Calculated properties

r2SCAN gives NbAsP (P2/m) (1 + 1 superlattice) a mean distance from P to its nearest neighbour of 2.446 Å and a mean distance from As to its nearest neighbour of 2.521 Å.